Calculated properties

Crystal; Symmetry; System; Theory; Remark; Result
the reaction SiH2I2* → SiH2I* + I* on Si-terminated PtSi(011) (axes b < a < c) precovered with 15.8 Si per nm²; -; 1.58 nm² cell; harmonic transition-state theory on rev-vdW-DF2; "this method missed its lab check on clean surfaces' barriers; the search may have missed a lower arrangement of the layer"; "log10 k_fwd (s⁻¹) at 200 °C 9.8; log10 k_fwd (s⁻¹) at 300 °C 10.2; log10 k_fwd (s⁻¹) at 400 °C 10.5; reactive sticking coefficient at 300 °C (log10) -1.5"
bare InP(110); -; "N atom (bonded to 2 C and Hf, and to In of the surface; one of 2 alike) of intact adsorbed Hf(NMe2)4, coverage 0.68 per nm²"; r²SCAN+rVV10; -; "bond distance R(N–C) 1.47 Å; bond distance R(N–Hf) 2.17 Å; N–In bond length to the surface 2.29 Å; height z (z = 0 at the top heavy atom of the adsorbate-free surface) 1.7 Å"
interstitial Si near the interface of SiO2 on Si(001) (model 3); -; 0.2 Å into the amorphous SiO2 from interface 1, bonded to 2 O + 2 Si at charge +2, bonded to 1 O + 2 Si at charge 0, Fermi level at the VBM of Si, against Si; DFT (r2SCAN); "one site in one model; the defect moves or rebonds away from this site; its depth differs with its charge; not checked against measurements"; ΔH_f (q = +1) 2.37 eV
tetragonal SrTiO₃; I4/mcm; osmium on the titanium site (Os_{Ti}), charge 0, spin 1, about C1 symmetry, nucleus: O with 1 Os at 1.94 Å, 1 Ti at 2.00 Å and 3 Sr at 2.68 to 2.78 Å, 1.94 Å from the atom with the most spin; r²SCAN on HSE06 geometries; some of the distortion may be the host's own; "quadrupolar coupling constant χ of oxygen-17 -3.13 MHz; N↑ − N↓ in the atom's Voronoi cell 0.167 electrons"
association complex formed by NbH₃F₂ and BH₃ in the gas phase before they exchange ligands to yield NbH₄F and BH₂F; -; singlet state; ωB97X-D3(BJ); -; "distance between the B and F atoms that become bonded in the reaction 3.15 Å; boron-fluorine bond order from Mayer analysis for the bond that the reaction forms 0.00"
gaseous TeMeCl; -; name: chloro(methyl)tellurium; G0W0@ωB97X-D3(BJ)//ωB97X-D3(BJ); not checked against measurements; "binding energy of occupied level 2, counted from the highest, with levels of like energy grouped 10.9 eV; binding energy of occupied level 3, counted from the highest, with levels of like energy grouped 12.0 eV; binding energy of occupied level 4, counted from the highest, with levels of like energy grouped 12.3 eV; binding energy of occupied level 5, counted from the highest, with levels of like energy grouped 13.0 eV; binding energy of occupied level 6, counted from the highest, with levels of like energy grouped 15.2 eV; binding energy of occupied level 7, counted from the highest, with levels of like energy grouped 19.1 eV"
AlI₃ on Al/Sc-terminated Al₃Sc(111) in the presence of preadsorbed iodine (5.2 × 10¹⁴ atoms/cm²); -; slab area 1.16 × 10⁻¹⁴ cm² per cell; r²SCAN+rVV10//rev-vdW-DF2; "the same calculation in rev-vdW-DF2 missed its lab check on clean surfaces; an adsorbed state may be short-lived"; "adsorption energy E_ads (negative = bound) -0.73 eV; ΔΔE_ads vs. clean surface (positive = weaker binding) 1.81 eV"
freestanding (111)-oriented cubic fluorite CeO₂ (Fm-3m) film 5 cation layers thick; -; adsorbate density 3 NH₃/51 Å² on each face; LDA on r²SCAN+rVV10 geometries; "not checked against measurements; some molecules are loosely bound and turn easily; sensitive to the arrangement of H"; size of the vacuum-level shift from one face to the other 0.00 eV
one Zr adatom on free-standing monolayer h-BN with a four-atom hole (one N and its three neighbours) whose 6 rim atoms each carry one H; -; relaxed adsorption geometry; r²SCAN+rVV10; -; "net Bader charge of Zr 0.39 e; Hirshfeld magnetic moment of Zr 3.08 μB; total spin magnetic moment 4 μB; nearest-neighbor Zr–N distance 2.50 Å; nearest-neighbor Zr–B distance 2.57 Å"
HfZrO₄; Pc; zirconium–oxygen divacancy (Vac_{Zr}–Vac_{O}), O site, 1 Hf + 2 Zr neighbours at a mean 2.11 Å, net moment 1 μB at charge -1 and 0 μB at charge -2; DD-r²SCAN; one charge is never the lowest (negative U); "(-/2-) level relative to the valence band maximum 1.77 eV; (-/2-) level's depth below the conduction band minimum 4.56 eV"
Al-doped tetragonal (P42/nmc) ZrO₂ with Al on 12.5% of cation sites and compensating vacancies on 3.12% of O sites; -; in-plane lattice fixed to the polar phase's (111) plane at 0% biaxial strain, most stable orientation of this phase, one Zr₂₈Al₄O₆₂ special quasirandom structure; DFT (PBEsol); "not checked against measurements; the tetragonal cell is distorted, and is tetragonal only on average"; "shortest lattice parameter of the pseudocubic cell 5.037 Å; intermediate edge length of the pseudocubic cell 5.074 Å; longest pseudocubic lattice constant 5.168 Å"
H-terminated Si(001)-(2×1) under −1.5% biaxial strain; -; neutral In atom on Si's site, simulation box cross-sectional area: 2.29 nm2; r²SCAN+rVV10; -; "change in the cell's outward dipole (with In in the sixth atomic layer, from the slab with In in the ninth atomic layer) -0.09 e Å; change in the cell's outward dipole (with In in the top atomic layer, without that site's H, from the slab with In in the ninth atomic layer) 0.13 e Å"
MoO₂Cl₂ on AlN(0001) with 0.75 F per top Al atom; -; coverage 1.00 × 10¹⁴ cm⁻², molecular state; HSE06-D3//r²SCAN+rVV10; "not checked against measurements; the slab has an unscreened polarization field; a bond of the surface opens"; adsorption energy (negative if bound) -3.20 eV
amorphous InGaZnO_x (In/Ga/Zn molar ratio 1/2/1); -; "O atom (of a hydroxyl; neighbours Ga at 1.93 Å (which has 4 O), Zn at 1.98 Å (4 O), In at 2.43 Å (6 O); H at 0.985 Å; 0.99 Å from the defect) at an O vacancy holding two H (charge +2; as one H on metal and a hydroxyl; the missing O was bonded to 2 Ga and 1 Zn; nearest metals Ga at 1.6 Å, Zn at 2.7 Å, Ga at 2.8 Å, Ga at 2.8 Å and Ga at 3.1 Å)"; DFT (r2SCAN); "such values missed their lab check; a learned potential made the glass"; "¹⁷O quadrupole coupling constant (C_Q) -4.24 MHz; EFG asymmetry parameter η 0.46"
reaction Rh(EtCp)(chd)* → Rh(chd)* + (EtCp)* on Rh(211) precovered with 7.9 O per nm²; -; 1.78 nm² cell, chd: 1,3-cyclohexadiene; RPBE//rev-vdW-DF2; "the layer rearranges into a higher form than its reference, and a lower one may exist; an adsorbate's ring lies on the surface, and has nearly left its metal; a lower path may have been missed; the reactant is unbound in this method, so this means little"; activation barrier relative to the adsorbed reactant 0.51 eV
Pt; Fm-3m; step along [010] on the (100) surface, unreconstructed, one layer high, from the vicinal (501) surface with terraces 9.8 Å wide; RPBE on rescaled PBEsol geometries; the same calculation in r2SCAN+rVV10 missed its lab check; "formation energy per step-edge period 128 meV; step formation energy β per unit length 32.0 meV/Å"